Computed values

Q: What does transition-state theory on optB88-vdW//r2SCAN+rVV10 give for the reaction [C4H9S]* + MoO2Cl2 → Cl* + [C4H9S]MoO2Cl* at a full inhibitor layer of butanethiol (bound by BuSH → C4H9S* + ½ H2; 6.1 per nm²) on bare W(110) surface (A = 1.48 nm², P = 10 Pa) (remark: not checked against measurements; from a constrained structure, not a true saddle; the adsorbed precursor is ionized, so this holds only at about one per cell; the top may be a constrained point on the way into the layer; with estimated vibrations)?
A: The activation energy of the reaction from the adsorbed state, from the local Arrhenius slope at 400 °C is 2.62 eV and the log10 of the forward rate constant from the adsorbed state (s⁻¹) at 400 °C is -7.6.